crystal, space group, system, method, remark, maximum zone-center phonon frequency (no LO-TO splitting) [cm⁻¹]
Ca4LaB3O10, Cm, at 10 GPa, r2SCAN, without LO-TO splitting, 1390
Al6WO12, No. 148, -, PBEsol, without LO-TO splitting, 879
Zr5Zn, No. 189, -, PET-OMAD-S (machine-learned potential), without LO-TO splitting, 186
HfTaNbIr, F-43m, -, optB88-vdW, without LO-TO splitting, 204
MgCd4O5, I-4, -0.75% uniaxial strain along [001], r2SCAN, without LO-TO splitting, 518
ordered AlP0.5Sb0.5, No. 160, -, r2SCAN, without LO-TO splitting, 436
Cd3ZnS2Te2, No. 25, -, PET-MAD-S 1.6 (machine-learned potential), without LO-TO splitting, 268
karelianite (V2O3), -, +0.8% uniaxial strain along [0001], SevenNet-0 (machine-learned potential), without LO-TO splitting, 605
TiPd7, No. 225, "+3% biaxial strain in the (001) plane, other dimensions held", PET-OMat-S (machine-learned potential), without LO-TO splitting, 189
ordered Mg0.5Zn0.5S, No. 122, +2% uniaxial strain along [110], HISS, without LO-TO splitting, 353
In2GaNAs2, No. 156, -, r2SCAN, without LO-TO splitting, 569
ScTi5, P-62m, -, r2SCAN, without LO-TO splitting, 279